At the r2SCAN+rVV10 level, a surface O atom (bonded to 2 Al, and to Zr of the adsorbate; accepting an H bond from O; level with the adsorbate-free surface's top heavy atom) beside the adsorbed product of the step O-H* + Zr(NMe2)4 → O-Zr(NMe2)3* + HNMe2 on hydroxylated α-Al2O3(0001), with 15.3 bridging OH per nm² (coverage 0.73 per nm²) (remark: the product may have lower forms) shows a length of the shortest oxygen–aluminum bond of 1.80 Å, a longest O–Al bond of 1.90 Å, an oxygen–zirconium bond distance to the adsorbate of 2.07 Å and a H···acceptor distance of the hydrogen bond accepted from O of 2.19 Å.